Calculated properties

a (111) superlattice of perovskite SrTiO3 and BaZrO3, 1 and 1 cation planes in turn, stress-free, space group I-4 / r²SCAN+rVV10 (remark: not checked against measurements; its symmetry isn't settled) / fraction of O character at the top of the valence band: 0.99 / normalized projection of the CBM onto Ti atoms: 0.72 / normalized projection of the CBM onto Zr atoms: 0.20
perovskite CaTiO3 with 1 La for Ca and 1 K for Ca in 8 formula units, lowest arrangement found, stress-free, space group R3 / r²SCAN+rVV10 (remark: not checked against measurements) / fraction of O character at the top of the valence band: 0.97 / normalized projection of the CBM onto Ti atoms: 0.91 / normalized projection of the CBM onto O atoms: 0.07